Q: What does HSE06 hybrid DFT give for the neutral point defect Vac_V (site 2 of 5) in monoclinic V11Ir [C2/m] (supercell size: 24 atoms)?
A: The density of states within about 0.4 eV of the Fermi level is 0.927 states/eV per atom.